Within r2SCAN+U, cesium neptunate in I4/mmm, no. 139 is found to have a volume of 20 Å³ per atom.